RPBE gives a (101) slab of L10 FePt a DFT-RPBE adsorption energy E_ads of O of 0.15 eV.